| Compound | Space group | System | Theory | Result |
|---|---|---|---|---|
| T2-MgAl2C2 | P-3m1 | (0001) surface, against: water | HSE06, as a correction to r²SCAN+rVV10 | HSE06 depth of the valence band maximum below the vacuum level 4.05 eV; HSE06 electron affinity 1.52 eV |
| CrMn₁₁P₂₃N | P1 | - | r2SCAN meta-GGA | ΔH_f -0.37 eV/atom |